Calculated properties

| Compound | Space group | Functional | Result |
|---|---|---|---|
| Zn2Cd3S3Se2 | Cm | PET-OMat-S (machine-learned potential) | G_VRH 21.14 GPa; polycrystalline Young's modulus (Hill) 56.07 GPa; highest Gamma-point phonon wavenumber of the calculated cell 286.5 cm-1; enthalpy of mixing ΔH_mix from the Cm end members Cd5S3Se2 and Zn5S3Se2 10.18 meV/atom |
| VNiSi | F-43m | MACE-MPA-0 (machine-learned potential) | G_VRH 61.04 GPa; polycrystalline Young's modulus (Hill) 163.3 GPa; elastic constant C11 228.8 GPa; elastic constant C12 136.9 GPa; elastic constant C44 73.83 GPa |